N_i point defect near the interface of a-SiO2 on a-InGaZnO4, 1.8 Å into the amorphous InGaZnO4 from interface 2, bonded to 1 Ga + 2 O at charge +3, bonded to 1 In + 1 O + 1 Si + 1 Zn at charge -1; DFT-r2SCAN (remark: one site in one model; shallow levels aren't counted; a more oxidized form may be more stable); stable charge with the Fermi level at the VBM of amorphous InGaZnO4 3 e; stable charge with the Fermi level at the CBM of amorphous InGaZnO4 0.00 e